Computed values

HSE06 run on InGa2Al2As5 (I-4m2), -1.5% uniaxial strain along [110] (remark: without LO-TO splitting) finished: highest-frequency Γ mode without LO–TO splitting = 389 1/cm
r²SCAN run on Rb₃NbSeTe₃ (#160) (remark: without LO-TO splitting) finished: highest-frequency Γ mode without LO–TO splitting = 316 1/cm
PBEsol run on HgSnAsSb (#24) (remark: without LO-TO splitting) finished: highest-frequency Γ mode without LO–TO splitting = 199 1/cm
HSE06 run on L12 FePd₃, (110) plane strained biaxially by +4.5% (remark: without LO-TO splitting) finished: highest-frequency Γ mode without LO–TO splitting = 235 1/cm
PBEsol run on CdGa₄P₄Se (#160) (remark: without LO-TO splitting) finished: highest-frequency Γ mode without LO–TO splitting = 367 1/cm
r²SCAN run on Ir₃Au (#166), (0001) plane strained biaxially by +1% (remark: without LO-TO splitting) finished: highest-frequency Γ mode without LO–TO splitting = 201 1/cm
PBEsol run on Cd₆SeTe₅ (#115) (remark: without LO-TO splitting) finished: highest-frequency Γ mode without LO–TO splitting = 170 1/cm
SevenNet-0 (machine-learned potential) run on Li2CdGeS3Se (Cm) (remark: without LO-TO splitting) finished: highest-frequency Γ mode without LO–TO splitting = 347 1/cm